compound  case  method  remark  stable charge state q for E$_F$ anywhere in the Si$_{0.75}$Ge$_{0.25}$ band gap [e]
Si dangling bond backed by two Si and one Ge near the SiO$_2$/Si$_{0.75}$Ge$_{0.25}$(110) interface, with the Si$_{0.75}$Ge$_{0.25}$ strained to Si  0.9 Å into the Si0.75Ge0.25 from interface 2  r²SCAN  one site in one model; shallow levels aren't counted  0.00
Si dangling bond (backed by two Ge and one Si) with P in place of the Si near the interface of HfO2/SiO2 on Si0.75Ge0.25(001) strained to Si  0.6 Å into the Si0.75Ge0.25 from interface 4, the lower (001) face of Si0.75Ge0.25 against SiO2  HISS  one site in one model; shallow levels aren't counted  0.00